Simulation summary

Compound	Case	Method	Remark	Result
the reaction Ir(EtCp)(cod)* → Ir(EtCp)* + cod* on Ir(211) precovered with 7.7 O per nm²	1.82 nm² cell, cod: 1,5-cyclooctadiene	rev-vdW-DF2	this method missed its lab check on clean surfaces' barriers; any barrier to entering the layer is left out	ETS relative to the gas-phase reactant -0.91 eV
HCOOH* dissociation to CHOH* + O* on PF3/Ru(0001) with 2.9 PF3 species/nm²	1.02 nm² of surface per periodic cell	optB88-vdW//rev-vdW-DF2	the same calculation in rev-vdW-DF2 missed its lab check on clean surfaces' barriers; any barrier to entering the layer is left out	ETS relative to the gas-phase reactant -0.19 eV
the reaction Ni(EtCp)2* → Ni(EtCp)* + (EtCp)* on Ni/Si-terminated NiSi(111) precovered with 5.2 Cl per nm²	1.54 nm² cell	optB88-vdW//rev-vdW-DF2	the same calculation in rev-vdW-DF2 missed its lab check on clean surfaces' barriers; the layer rearranges into a higher form than its reference, and a lower one may exist; the search may have missed a lower arrangement of the layer; a lower path may have been missed; any barrier to entering the layer is left out; DFT didn't follow the whole path; the saddle is mainly another motion than the bond's breaking	ETS relative to the gas-phase reactant -0.44 eV
reaction HI* → H* + I* on Mo(110) precovered with 2.3 (Cp) per nm²	1.75 nm² of surface per periodic cell	rev-vdW-DF2	this method missed its lab check on clean surfaces' barriers; any barrier to entering the layer is left out; the saddle is mainly another motion than the bond's breaking	ETS relative to the gas-phase reactant -0.85 eV
reaction Rh(EtCp)(cod)* → Rh(cod)* + (EtCp)* on Rh(111) precovered with 5.7 NH per nm²	1.57 nm² cell, cod: 1,5-cyclooctadiene	r2SCAN+rVV10//rev-vdW-DF2	the same calculation in rev-vdW-DF2 missed its lab check on clean surfaces' barriers; any barrier to entering the layer is left out; the saddle is mainly another motion than the bond's breaking; the slab's lower magnetic state isn't used	ETS relative to the gas-phase reactant -0.18 eV
NiCl2* → NiCl* + Cl* on Ni-precovered Al/Ni-terminated NiAl(110) (22.4 Ni/nm²)	0.94 nm² of surface per periodic cell	RPBE//rev-vdW-DF2	the saddle has no imaginary mode on a rigid slab; the surface itself rearranges; the program warned about an electronic state; the layer rearranges into a higher form than its reference, and a lower one may exist; the saddle is mainly another motion than the bond's breaking	ETS relative to the gas-phase reactant -2.91 eV; coverage-induced shift of the transition-state energy from its clean-surface value, both relative to the gas phase -1.27 eV
SiH3Cl(ads) → SiH2Cl(ads) + H(ads) on Si-terminated CoSi2(111), CH2CHCH2-precovered at 6.3 nm⁻²	1.12 nm² of surface per periodic cell	rev-vdW-DF2	this method missed its lab check on clean surfaces' barriers; the barrier may be too high, as the path starts above the reactants' lowest state; the surface itself rearranges; the layer rearranges into a higher form than its reference, and a lower one may exist; the search may have missed a lower arrangement of the layer; a lower path may have been missed; DFT didn't follow the whole path	ETS relative to the gas-phase reactant 1.77 eV
ScI3* → ScI2* + I* on Sc-precovered Al/Sc-terminated Al3Sc(111) (10.3 Sc/nm²)	1.16 nm² of surface per periodic cell	r2SCAN+rVV10//rev-vdW-DF2	the same calculation in rev-vdW-DF2 missed its lab check on clean surfaces' barriers; the saddle has no imaginary mode on a rigid slab; the top lies below the separated reactants or products	ETS relative to the gas-phase reactant -4.45 eV; coverage-induced shift of the transition-state energy from its clean-surface value, both relative to the gas phase -1.49 eV
reaction Ni(CH2CHCH2)(Cp)* → Ni(CH2CCH2)(Cp)* + H* on Ni-terminated δ-Ni2Si(100) (axes b < a < c) precovered with 7.6 H per nm²	1.05 nm² of surface per periodic cell	rev-vdW-DF2	this method missed its lab check on clean surfaces' barriers; the surface itself rearranges; the layer rearranges into a higher form than its reference, and a lower one may exist; only an estimate, as no saddle converged	ETS relative to the gas-phase reactant -0.93 eV
splitting of H2* into 2 H* on CoSi(100) terminated by both Co and Si, with Cl precoverage of 8.5 per nm²	1.17 nm² of surface per periodic cell	RPBE//rev-vdW-DF2	the surface itself rearranges; any barrier to entering the layer is left out	ETS relative to the gas-phase reactant 0.42 eV
reaction Cu(hfac)(vtms)* → Cu(vtms)* + hfac* on Al-terminated θ-CuAl2(001) precovered with 1.6 hfac per nm²	1.83 nm² cell, hfac: hexafluoroacetylacetonate, vtms: vinyltrimethylsilane, SiC5H12	rev-vdW-DF2	this method missed its lab check on clean surfaces' barriers; the layer rearranges into a higher form than its reference, and a lower one may exist	ETS relative to the gas-phase reactant -1.50 eV
surface reaction Ni(CH2CHCH2)2_ad → Ni(CH2CHCH2)(CH2CHCH)_ad + H_ad on Si-terminated NiSi2(111) in the presence of 15.6 coadsorbed Ni per nm²	1.15 nm² of surface per periodic cell	rev-vdW-DF2	this method missed its lab check on clean surfaces' barriers; the barrier may be too low, as DFT didn't follow the whole path	ETS relative to the gas-phase reactant -1.91 eV